Calculated properties

Q: What does rev-vdW-DF2 give for surface decomposition of SiClF* to SiF* + Cl* on the Si termination of tetragonal-phase WSi$_{2}$(112) (remark: not checked against measurements; the surface itself rearranges)?
A: The energy change of the surface reaction, each species adsorbed on its own is -0.16 eV.